Calculated properties

α-cristobalite SiO2(101) with 4.9 single silanols per nm², band of the Zn-O stretch of O bonded to Hf and Zn (mixed with the bend of OH bonded to Hf and Si; the lower in wavenumber of 2 such; one mode per cell) at the reacting site after the step Hf-O-H* + ZnEt2 → Hf-O-ZnEt* + C2H6 (earlier: HfCl4 binds at O-H and loses Cl as HCl, then H2O replaces the grafted group's Cl with OH, releasing HCl (three times)), 1.6 nm² cell by r2SCAN+rVV10 (remark: the product may have lower forms; less sure, as it couples to atoms that were held) → share of the named motion in the band 19 %